{"compound": "magnesium at the symmetric [11̄0] tilt boundary Σ3 (112) of fcc copper", "system": "replacing Cu, 3.19 solute atoms per nm²", "method": "PBEsol + Landauer transport", "remark": "the same calculation in r2SCAN missed its lab check on pure metals' clean boundaries; may not be converged", "added area-specific resistance vs. the undoped boundary [fΩ m²]": 0.045, "specific resistance [fΩ m²]": 0.149, "mean electron reflection probability [%]": 14.4, "Landauer G/A [×10¹⁵ S/m²]": 0.9659}
{"compound": "C interstitial at the Σ5 (210)[001] symmetric tilt GB of CsCl-structured NiAl", "system": "with 1.36 solute atoms per square nanometre", "method": "PBEsol + Landauer transport", "remark": "the same calculation in r2SCAN missed its lab check on pure metals' clean boundaries; may not be converged", "added area-specific resistance vs. the undoped boundary [fΩ m²]": -0.047, "specific resistance [fΩ m²]": 0.736, "mean electron reflection probability [%]": 42.9, "Landauer G/A [×10¹⁵ S/m²]": 0.5835}